Compound, Space group, Case, Functional, Remark, Result
4H-carborundum, #186, "Ge_Si-O_C associate, 4H polytype, charge +1, spin 1/2, on the hexagonal site of C and the quasi-cubic site of Si, about Cs symmetry, nucleus: C with 4 Si at 1.87 to 1.89 Å, 4.64 Å from the atom with the most spin", r²SCAN on HSE06 geometries, -, net spin on the atom (in its Voronoi cell) 0.018 electrons
rhenium, #194, "germanium diffusing by the vacancy mechanism, replacing rhenium, with a rhenium-site vacancy as its partner", optB86b-vdW on r²SCAN geometries, not checked against measurements, migration barrier (in all three dimensions) 1.73 eV; top of the highest hop in which the guest moves (above the lowest guest-vacancy pair) 0.75 eV; solute-vacancy binding energy (positive if they attract) 0.40 eV
"Pb-substituted InP (F-43m, 3.12% Pb occupancy on the In site, 6.1×10²⁰ cm⁻³)", -, "ordered array of neutral impurities with -43m local symmetry, at the pure host's r2SCAN+rVV10 lattice parameters", r²SCAN, not checked against measurements, mean nearest-neighbor distance of Pb 2.697 Å; displacement of Pb from the lattice site 0.00 Å; magnetic moment per dopant 0.93 μB; mean nearest-neighbor distance of the replaced atom in the undoped host 2.549 Å
amorphous In-Ga-Zn oxide (In:Ga:Zn = 3:1:2), -, "O atom (bonded to 1 In and 2 Ga; 2.83 Å from the defect) at an O vacancy with one H 2.8 Å away (charge -1; as H on metal; the missing O was bonded to 2 In, 1 Ga and 1 Zn; the metals nearest to the vacant site are In at 1.5 Å, In at 2.1 Å, Zn at 2.2 Å, Ga at 2.2 Å and Ga at 3.4 Å)", r²SCAN, "such values missed their lab check; a learned potential made the glass; metals trap two of the electrons, and in HSE06 such forms are almost never as stable as charge +1", quadrupole coupling C_Q of ¹⁷O 4.06 MHz; field-gradient asymmetry η 0.71
a-SiO2 with F coverage of 4.1 nm⁻², -, "surface Si atom (bonded to 4 O, and to O of the adsorbate; 3.1 Å below the adsorbate-free surface's top heavy atom) beside intact adsorbed BuPO3H2, 0.69 nm⁻² coverage", HSE06 ΔSCF on r²SCAN+rVV10 geometries, "its lab check passed, but had no case like this; one small patch, and a learned potential made the glass; the surface is metastable, as it has a lower form", "core-level Si 2p3/2 binding energy (from the vacuum level of the adsorbate-free surface, calibrated to one measured line) 109.61 eV; core-level Si 2p3/2 binding-energy shift (relative to the substrate's own line) 0.05 eV"
the gas-phase dissociative electron attachment e⁻ + TeMePh → TeMe⁻ + Ph, -, -, PBE0-D3(BJ)//ωB97X-D3(BJ), not checked against measurements, thermochemical threshold energy at 0 K 1.04 eV
Ge-Ge bond cleavage in Ge(GeH3)(OH)F-GeH3 (a cluster model of germanium) by OH⁻ in aqueous solution, -, "associative attack at 1 molar etchant, with 3 more water molecules included explicitly", ωB97M-V/SMD//B3LYP-D4, this method missed its lab check, "Gibbs energy of the reactant complex relative to the separated reactants (25 °C) 4.4 kJ/mol; Gibbs energy of the first transition state relative to the separated reactants (Ge-O forms and H transfer, 25 °C) 24.2 kJ/mol; Gibbs energy of the first intermediate relative to the separated reactants (adduct, 25 °C) -13.0 kJ/mol; Gibbs energy of the second transition state relative to the separated reactants (Ge-Ge breaks, 25 °C) 48.0 kJ/mol; Gibbs energy of the second intermediate relative to the separated reactants (with the bond broken and a new group on the center, 25 °C) 43.6 kJ/mol; Gibbs energy of the third transition state relative to the separated reactants (H transfer, 25 °C) 67.0 kJ/mol"
4-layer WSe2 with AbA BaB AcA CaC stacking, -, "atomic planes listed from the bottom, A/B/C for anions and a/b/c for cations", rev-vdW-DF2, not checked against measurements; sensitive to the choice of valence shells, interlayer binding energy (per interface) 22.87 meV/Å²
intermetallic Al6Re, #63, "N_i-V_Al associate, vacancy on the 8f Al site, in a hole beside the vacant site", PBEsol + defect scattering theory, "not checked against measurements; only the initial slope, as a whole at.% may add far less; only metastable, as the same atoms are lower as a pair", residual resistivity in the dilute limit (averaged over directions) 91.6 μΩ cm per at.%
nickel trialuminide, #62, "cementite-type, c < a < b, relaxed uniaxial tension along [001]", r²SCAN, -, volume change (at 13.8% tensile strain) 6.0 %; volume change (at 15% tensile strain) 6.5 %; volume change (at 16.2% tensile strain) 6.9 %; volume change (at 17.5% tensile strain) 7.2 %
the aqueous cleavage of the Si-C bond of Si(OH)F2-CH3 (a cluster model of a low-k organosilicate) by OH⁻ with N(CH3)4⁺, -, "3 further explicit waters, etchant at 1 mol/L, its parts already together, associative path", ωB97M-V/SMD//B3LYP-D4, this method missed its lab check, "Gibbs energy barrier at 25 °C (largest rise from the reactants or any minimum reached first) 140.6 kJ/mol; log10 of the Eyring rate per bond in s⁻¹ (25 °C, 1 mol/L of preassociated etchant) -11.8"
bare (001) surface of the monoclinic polymorph of HfO2, -, "ordered monolayer of the carboxylic acid C8H8O2 (R-COOH → RCOO* + H*, R = benzyl, H* on a surface anion), 3.79 molecules per square nanometre, with 2 in the computational cell", r²SCAN+rVV10 on rev-vdW-DF2 geometries, this kind of calculation missed its lab check; such changes were mostly too negative; the surface may rebuild to a lower form; includes a rearrangement of the surface, "change in work function on coating (the step in the vacuum level, with no band bending) -1.66 eV"